{"formula": "HfPbO4", "sg": "Cmmm", "xc": "HSE", "θD from the mean sound velocity [K]": 419.6}
{"formula": "Na2SrSe2", "sg": "P-3m1", "xc": "GGA-PBEsol", "θD from the mean sound velocity [K]": 258.2}
{"formula": "Rb2LiAuH6", "sg": "I4/mmm", "xc": "GGA-PBEsol", "θD from the mean sound velocity [K]": 224.3}
{"formula": "PbAuF5", "sg": "P-1", "xc": "PBE0+SOC", "θD from the mean sound velocity [K]": 135.2}
{"formula": "NaLiV2S4", "sg": "P-3m1", "xc": "rVV10", "θD from the mean sound velocity [K]": 517.5}
{"formula": "In2O6BrCl", "sg": "R3m", "xc": "r²SCAN", "θD from the mean sound velocity [K]": 172.5}
{"formula": "Nb3GaN", "sg": "Cmcm", "xc": "r²SCAN", "θD from the mean sound velocity [K]": 473.7}
{"formula": "Ir4In3Pb3", "sg": "P2/m", "xc": "GGA-PBEsol", "θD from the mean sound velocity [K]": 195.9}
{"formula": "ScZr2As", "sg": "Cmcm", "xc": "GGA-PBEsol", "θD from the mean sound velocity [K]": 345.2}
{"formula": "bismuth niobate", "sg": "P2/c", "xc": "r²SCAN", "θD from the mean sound velocity [K]": 381.1}
{"formula": "Ga3Al2N3As2", "sg": "Cm", "xc": "SevenNet-l3i5 (machine-learned potential)", "θD from the mean sound velocity [K]": 354.1}
{"formula": "Ag2AuSb4", "sg": "C2/m", "xc": "GGA-PBEsol", "θD from the mean sound velocity [K]": 105.8}
{"formula": "CrRh2", "sg": "Pnma", "xc": "GGA-PBEsol", "θD from the mean sound velocity [K]": 522.2}
{"formula": "CrRu3", "sg": "Pmmn", "xc": "HSE", "θD from the mean sound velocity [K]": 574.0}
{"formula": "Ba2BiBr", "sg": "R-3m", "xc": "r²SCAN", "θD from the mean sound velocity [K]": 142.8}
{"formula": "Y2PtZn", "sg": "P4/mmm", "xc": "HISS", "θD from the mean sound velocity [K]": 271.3}
{"formula": "IrRhPt4Al8", "sg": "P2/m", "xc": "r²SCAN", "θD from the mean sound velocity [K]": 417.1}
{"formula": "In4AlPAs4", "sg": "Imm2", "xc": "GGA-PBEsol", "θD from the mean sound velocity [K]": 268.1}
{"formula": "BaCaCu4O6", "sg": "P2_1/m", "xc": "r²SCAN", "θD from the mean sound velocity [K]": 300.4}
{"formula": "Zn3Hg5Se4Te4", "sg": "P3m1", "case": "Cm order with 50% unlike pairs", "xc": "Stillinger-Weber (force field)", "θD from the mean sound velocity [K]": 180.6}
{"formula": "Ni3GeS4", "sg": "Pmm2", "xc": "GGA-PBEsol", "θD from the mean sound velocity [K]": 296.6}
{"formula": "SrLi2Pd", "sg": "Cmcm", "xc": "HSE", "θD from the mean sound velocity [K]": 226.6}
{"formula": "V3Al", "sg": "Cmcm", "xc": "HSE", "θD from the mean sound velocity [K]": 537.5}
{"formula": "CdBe2S2Se", "sg": "R3m", "xc": "r²SCAN", "θD from the mean sound velocity [K]": 372.7}
{"formula": "CTi2", "sg": "P-3m1", "case": "on the lattice of CV2", "xc": "r²SCAN", "θD from the mean sound velocity [K]": 655.6}
{"formula": "Cr3W2", "sg": "C2/m", "xc": "r²SCAN", "θD from the mean sound velocity [K]": 448.5}
{"formula": "Mg2AgGaTe3Se", "sg": "Cm", "xc": "GGA-PBEsol", "θD from the mean sound velocity [K]": 186.2, "mh* (harmonic average over directions) [m₀]": 0.320}
{"formula": "WMn2Ge", "sg": "P4/mmm", "xc": "GGA-PBEsol", "θD from the mean sound velocity [K]": 424.8}
{"formula": "SrBa2YTe4", "sg": "P2/m", "case": "on the lattice of SrCa2YTe4", "xc": "HSE", "θD from the mean sound velocity [K]": 227.7}
{"formula": "CaRuIn", "sg": "Pnma", "xc": "r²SCAN", "θD from the mean sound velocity [K]": 232.3}
{"formula": "Heusler MnIr2Ga", "xc": "GGA-PBEsol", "θD from the mean sound velocity [K]": 347.9}
{"formula": "Cd3BeSe4", "sg": "R3m", "xc": "HSE", "θD from the mean sound velocity [K]": 202.6}